With r²SCAN, we obtain for B1 Co2 Ni1 (031) in Pnma, orthorhombic an electron work function of 4.92 eV.
With Boltzmann equation in PET-MAD, on a structure that the potential relaxed and DFT didn't, we obtain for Bi1 Cu1 O2 in Pbca, orthorhombic (temperature: 300) a coherence (tunnelling) conductivity normalised to total κ$_{L}$ at 300 K (BTE, MLIP force constants) of 16.52 %, a fractional four-phonon scattering rate Γ$_{4}$/Γ$_{tot}$ of heat-carrying phonons at 300 K from the Boltzmann transport equation (BTE) using an ML interatomic potential of 9.8 %, a phonon mean free path at 50% cumulative lattice thermal conductivity at 300 K (BTE, machine-learning potential) of 13.4 nm, a BTE-calculated a-axis lattice thermal conductivity κ$_{L}$ at T = 300 K using a machine learning potential (MLP) of 1.43 W m-1 K-1, a MLIP-based phonon thermal conductivity in the b direction at 300 K from Boltzmann transport theory of 1.57 W m-1 K-1 and a lattice thermal conductivity along [001] at 300 K obtained by solving the BTE with MLIP force constants of 1.87 W m-1 K-1.
Calculations on Cu13Al2SnS16 in Cm with r²SCAN, from the optical spectrum yield a free-carrier plasma frequency ω$_{p}$ of 1.43 eV.
Calculations on Ga2 Ni2 V1 in P$\bar{3}$m1, trigonal with GGA-PBEsol yield an E$_{form}$ of -0.21 eV/atom.
Calculations on Zr3GeN in Cmcm with r²SCAN yield a volume per atom of 16.9 Å³ per atom.
Calculations on Ag1 Pt2 (01$\bar{1}$1) in P$\bar{3}$m1, trigonal with r²SCAN+rVV10 yield an electron work function of 5.28 eV.
Calculations on Fe1 P1 Pd1 in Pnma, orthorhombic with r²SCAN yield an E$_{form}$ of -0.37 eV/atom.
With HSE, we obtain for AcN (actinium nitride) in P6$_{3}$mc, hexagonal a calculated min. direct gap of 1.56 eV and a bandgap calculated with spin–orbit coupling (SOC) of 0.84 eV.
With r²SCAN+rVV10, we obtain for MgAlBiTe in R3m a magnetic moment of 0.00 μB/atom.
Calculations on N1 Nb1 O3 Si1 (100) in Ima2, orthorhombic with r²SCAN yield an ionization energy of 7.23 eV.
With HSE, we obtain for Fe2 O4 Sr1 in P2$_{1}$, monoclinic (temperature: 300) a four-phonon scattering fraction for heat-carrying phonons at 300 K (BTE, HSE06) of 11.6 % and a phonon mean free path at which the normalized cumulative κ$_{L}$ reaches 0.5 (BTE with HSE06, T = 300 K) of 27.6 nm.
With r²SCAN, we obtain for C6 Ca1 in P6$_{3}$/mmc, hexagonal an E$_{form}$ of -0.07 eV/atom.
With r²SCAN, we obtain for Al14 Si1 Ta2 Zn3 in C2/m, monoclinic an average interband ε$_{2}$ from 800 to 2500 nm of 93.5, a mean absorption cross section per unit volume of a small sphere in water at wavelengths from 700 to 1350 nm of 2.1 μm² per μm³ and a mean absorption cross section per unit volume of a small sphere in water at wavelengths from 400 to 700 nm of 6.8 μm² per μm³.
With r²SCAN+rVV10, we obtain for B1 Br3 Mo8 S16 in R32, rhombohedral a modulus of rigidity of 23 GPa and an elastic modulus (E) of 58 GPa.
With r²SCAN+U, we obtain for LuCu6Ta7O22 in C2 a bulk modulus B$_{0}$ of 203 GPa.
Calculations on Cs4PrDy2BiSeS7 in P3m1 with r²SCAN yield a volume per atom of 30.5 Å³ per atom.